Simulation summary

At the r2SCAN level, the (010) surface of BaPd2Si in Pnma (remark: perhaps lowered by a distortion) shows a specific surface energy of 0.5 J/m^2. According to r2SCAN+rVV10, the (11-2) Cs2Cd2O3 surface in No. 12 has a specific surface energy of 0.6 J/m^2. At the r2SCAN+rVV10 level, ErScCl6 in No. 148 (remark: 4f levels left out) shows a computed energy gap of 4.0 eV. According to r2SCAN+rVV10, the (310) AlAc4Te3 surface in No. 221 has a specific surface energy of 0.8 J/m^2.